r2SCAN meta-GGA predicts that cobalt on the Al sublattice at the Σ3 (112)[11̄0] symmetric tilt grain boundary in NiAl with the CsCl structure (1.24 solute atoms per nm²) (remark: not checked against measurements) has a most-stable-site segregation energy, bulk NiAl same-site reference, negative when bound of -0.29 eV.